Formula & Symmetry & System & Theory & Remark & Result \\
\hline
Hf3Si2 (hafnium silicide) & P4/mbm & (001) biaxial strain, ε = -0.5% & HSE06 & - & density of states within about 0.2 eV of the Fermi energy 0.464 states/eV per atom; strain energy Es 0.897 meV/atom; mean biaxial stress (tension positive) -1.644 GPa \\
B7P2As3Sb2 & R3m & - & PBEsol & doubtful: the gap is so narrow that the bands may be inverted & hole effective mass (harmonic mean over directions) 0.296 mₑ \\